Computed values

formula & case & functional & remark & result \\
\hline
the reaction Sc(N(CH3)2)3* → Sc(CH3NCH2)(N(CH3)2)2* + H* on Al/Sc-terminated Al3Sc(111) precovered with 15.3 Al per nm² & 2.03 nm² cell & harmonic transition-state theory on rev-vdW-DF2 & this method missed its lab check on clean surfaces' barriers; the barrier may be far too high, as the path may not begin at the reactant's lowest pose; the surface itself rearranges; only an estimate, as no saddle converged; may be too fast, as any rise to the separated fragments isn't counted & log₁₀ of the surface reaction probability per collision from the gas phase at 300 °C 0.0 \\
reaction Al(N(CH3)2)3* → Al(N(CH3)2)2* + N(CH3)2* on Al/Ni-terminated NiAl(110) precovered with 2.4 dmap per nm² & 1.64 nm² cell, dmap: 1-dimethylamino-2-propoxide & harmonic transition-state theory on RPBE//rev-vdW-DF2 & the layer has a lower arrangement that the search missed; the surface itself rearranges; the layer rearranges into a higher form than its reference, and a lower one may exist; any barrier to entering the layer is left out; may be too fast, as any rise to the separated fragments isn't counted & base-10 logarithm of the reaction probability per incident gas molecule at 300 °C, if not blocked by the layer -27.8 \\
the reaction Cu(hfac)(cod)* → Cu(cyclo[CH2CH2CHCHCH2CHCHCH])(hfac)* + H* on Al-terminated θ-CuAl2(001) precovered with 3.8 C2H5 per nm² & 1.83 nm² cell, cod: 1,5-cyclooctadiene, hfac: hexafluoroacetylacetonate & harmonic transition-state theory on r2SCAN+rVV10//rev-vdW-DF2 & the same calculation in rev-vdW-DF2 missed its lab check on clean surfaces' barriers; the surface itself rearranges; the layer rearranges into a higher form than its reference, and a lower one may exist; may be too fast, as any rise to the separated fragments isn't counted & base-10 logarithm of the reaction probability per incident gas molecule at 300 °C, if not blocked by the layer 0.0 \\
reaction HCOOH* → HCO* + OH* on Ir(111) precovered with 1.9 hfac per nm² & 1.61 nm² cell, hfac: hexafluoroacetylacetonate & harmonic transition-state theory on optB88-vdW//rev-vdW-DF2 & the same calculation in rev-vdW-DF2 missed its lab check on clean surfaces' barriers; any barrier to entering the layer is left out & base-10 logarithm of the reaction probability per incident gas molecule at 300 °C, if not blocked by the layer -2.4 \\
the reaction N2H4* → NH2NH* + H* on Ru(10-15) precovered with 5.9 C2H5 per nm² & 1.35 nm² cell & harmonic transition-state theory on optB88-vdW//rev-vdW-DF2 & the same calculation in rev-vdW-DF2 missed its lab check on clean surfaces' barriers; the layer has a lower arrangement that the search missed; the barrier may be too high, as the path starts above the reactants' lowest state; the search may have missed a lower arrangement of the layer; any barrier to entering the layer is left out & base-10 logarithm of the reaction probability per incident gas molecule at 300 °C, if not blocked by the layer -2.9 \\
the reaction N2H4* → NH2NH* + H* on Mo(321) precovered with 3.0 (CH3)3CN per nm² & 1.67 nm² cell & harmonic transition-state theory on optB88-vdW//rev-vdW-DF2 & the same calculation in rev-vdW-DF2 missed its lab check on clean surfaces' barriers; the layer has a lower arrangement that the search missed; the search may have missed a lower arrangement of the layer; any barrier to entering the layer is left out & base-10 logarithm of the reaction probability per incident gas molecule at 300 °C, if not blocked by the layer 0.0 \\
SiCl$_{4}$* → SiCl$_{3}$* + Cl* on Si-terminated TaSi$_{2}$(10$\bar{1}$2) with 11.8 Si/nm² preadsorbed & cell cross-section 1.53 nm^2 & harmonic transition-state theory on RPBE//rev-vdW-DF2 & DFT didn't follow the whole path; may be too fast, as any rise to the separated fragments isn't counted & log₁₀ of the surface reaction probability per collision from the gas phase at 300 °C -12.0 \\
the reaction NiCp(NO)* → Ni(cyclo[CCHCHCHCH])(NO)* + H* on Si-terminated NiSi2(111) precovered with 7.8 H per nm² & 1.15 nm² cell & harmonic transition-state theory on rev-vdW-DF2 & this method missed its lab check on clean surfaces' barriers; the surface itself rearranges; the layer rearranges into a higher form than its reference, and a lower one may exist; may be too fast, as any rise to the separated fragments isn't counted & base-10 logarithm of the reaction probability per incident gas molecule at 300 °C, if not blocked by the layer -12.2 \\
Si$_{2}$Cl$_{6}$* → 2 SiCl$_{3}$* over Si-terminated tetragonal MoSi$_{2}$(112) bearing 9.7 O atoms/nm² & cell cross-section 1.24 nm^2 & harmonic transition-state theory on r2SCAN+rVV10//rev-vdW-DF2 & the same calculation in rev-vdW-DF2 missed its lab check on clean surfaces' barriers; the surface itself rearranges; counts from the reactant's rearranged layer; the top may be too high, as its layer is in a higher form than the reactant's; the search may have missed a lower arrangement of the layer; may include a further rebuilding of the surface; a lower path may have been missed; only an estimate, as no saddle converged; may be too fast, as any rise to the separated fragments isn't counted & base-10 logarithm of the reaction probability per incident gas molecule at 300 °C, if not blocked by the layer -21.0 \\
the reaction Si2H6* → 2 SiH3* on Ni-terminated δ-Ni2Si(100) (axes b < a < c) precovered with 2.9 PF3 per nm² & 1.05 nm² cell & harmonic transition-state theory on optB88-vdW//rev-vdW-DF2 & the same calculation in rev-vdW-DF2 missed its lab check on clean surfaces' barriers; the barrier may be too high, as the path starts above the reactants' lowest state; the saddle has no imaginary mode on a rigid slab; the layer rearranges into a higher form than its reference, and a lower one may exist; the barrier may be too low, as DFT didn't follow the whole path; an earlier saddle may be higher & base-10 logarithm of the reaction probability per incident gas molecule at 300 °C, if not blocked by the layer 0.0 \\
the reaction Ru(C6H6)(chd)* → Ru(C6H6)* + chd* on Al-terminated RuAl(100) precovered with 14.9 Al per nm² & 1.61 nm² cell, chd: 1,3-cyclohexadiene & harmonic transition-state theory on RPBE//rev-vdW-DF2 & the barrier may be too high, as the path starts above the reactants' lowest state; the layer is metastable; no saddle, and the path may rise further; may be too fast, as any rise to the separated fragments isn't counted & log₁₀ of the surface reaction probability per collision from the gas phase at 300 °C -31.8 \\
reaction Rh(hfac)(CO)$_{2}$* → Rh(CF$_{3}$C(O)CC(CF$_{3}$)O)(CO)$_{2}$* + H* on Rh(111) precovered with 23.5 B per nm² & 1.57 nm² cell, hfac: hexafluoroacetylacetonate & harmonic transition-state theory on RPBE//rev-vdW-DF2 & the layer has a lower arrangement that the search missed; the barrier may be too high, as the path starts above the reactants' lowest state; the surface itself rearranges; the layer rearranges into a higher form than its reference, and a lower one may exist; the search may have missed a lower arrangement of the layer; only an estimate, as no saddle converged; may be too fast, as any rise to the separated fragments isn't counted & log₁₀ of the surface reaction probability per collision from the gas phase at 300 °C -12.7 \\
reaction AlCl3* → AlCl2* + Cl* on Al-terminated γ-TiAl(110) precovered with 8.8 Cl per nm² & cell cross-section 1.37 nm^2 & harmonic transition-state theory on RPBE//rev-vdW-DF2 & the layer has a lower arrangement that the search missed; the surface itself rearranges; the layer rearranges into a higher form than its reference, and a lower one may exist; the search may have missed a lower arrangement of the layer; may include a further rebuilding of the surface; the layer is metastable; only an estimate, as no saddle converged; may be too fast, as any rise to the separated fragments isn't counted & base-10 logarithm of the reaction probability per incident gas molecule at 300 °C, if not blocked by the layer -27.1 \\
dissociation of adsorbed MoOCl$_{4}$ into adsorbed MoOCl$_{3}$ and Cl on the H-covered, Si-terminated Mo$_{3}$Si(110) surface (14.8 H nm⁻²) & cell cross-section 1.35 nm^2 & harmonic transition-state theory on optB88-vdW//rev-vdW-DF2 & the same calculation in rev-vdW-DF2 missed its lab check on clean surfaces' barriers; the saddle has no imaginary mode on a rigid slab; the layer rearranges into a higher form than its reference, and a lower one may exist; any barrier to entering the layer is left out; may be too fast, as any rise to the separated fragments isn't counted & base-10 logarithm of the reaction probability per incident gas molecule at 300 °C, if not blocked by the layer 0.0 \\
dissociation of adsorbed SiCl$_{2}$ into adsorbed SiCl and Cl on Co/Si-terminated CoSi(100) with 10.2 preadsorbed O atoms per nm² & cell cross-section 1.17 nm^2 & harmonic transition-state theory on r2SCAN+rVV10//rev-vdW-DF2 & the same calculation in rev-vdW-DF2 missed its lab check on clean surfaces' barriers; the saddle has no imaginary mode on a rigid slab; the surface itself rearranges; the energy of spin polarization is rev-vdW-DF2's; counts from the reactant's rearranged layer; may include a further rebuilding of the surface; any barrier to entering the layer is left out; the slab's lower magnetic state isn't used & base-10 logarithm of the reaction probability per incident gas molecule at 300 °C, if not blocked by the layer 0.0 \\
the reaction Ni(iPr-dad)2* → Ni(CH3CH(CH3)NCHCHNC(CH3)CH3)(iPr-dad)* + H* on Ni/Si-terminated NiSi(111) precovered with 2.6 H per nm² & 1.54 nm² cell, iPr-dad: 1,4-diisopropyl-1,4-diazabutadiene & harmonic transition-state theory on r2SCAN+rVV10//rev-vdW-DF2 & the same calculation in rev-vdW-DF2 missed its lab check on clean surfaces' barriers; any barrier to entering the layer is left out; may be too fast, as any rise to the separated fragments isn't counted & base-10 logarithm of the reaction probability per incident gas molecule at 300 °C, if not blocked by the layer 0.0 \\